Simulation summary

Within HSE12, TaPt6Pb [Amm2] (-1% biaxial strain in the (100) plane) is found to have a density of states N(E) averaged over approximately E_F ± 0.4 eV of 0.325 states/eV per atom.

Li3MgRu4Zn4 [Cm, #8] was studied in WC, where its density of states N(E) averaged over approximately E_F ± 0.4 eV equals 0.519 states/eV per atom.